First-principles data

Calculations on H_i in a-InGaZnO4 (mean over samples) with HSE06 (relaxed in HSE06) + transition-state theory with r²SCAN prefactors (remark: a learned potential made the glass; the activation energy is too high, to judge by measurements) yield an activation energy of the defect's diffusivity (charge +1, 100 to 400 °C) of 1.31 eV.